Compound, Space group, System, Theory, Remark, Result
IGZO (ZnInGaO4), "R3m, rhombohedral", "point defect Gd_In, direction-averaged, ordered cell, neutral charge state", PBEsol (partly with r2SCAN force constants) + T-matrix and Boltzmann transport, "the same calculation in r2SCAN missed its lab check; the real, disordered material conducts heat much less well", n_defect for a 10% reduction in κL at room temperature 1.2e+20 per cm³
4H-carborundum, -, "point defect Ta_C, 4H, C(k) site, q = +3, off-center Ta (vacancy-interstitial-like), no phonon-carrier scattering, orientational average", HSE06 (partly with r2SCAN force constants) + T-matrix and Boltzmann transport, "the same calculation in r2SCAN missed its lab check on dopants that give free carriers; the defect's scattering is probably a little low; from a small supercell, whose images affect the defect strongly", n_defect for a 10% reduction in κL at room temperature 6e+17 per cm³; n_defect for a 50% reduction in κL at room temperature 1.3e+19 per cm³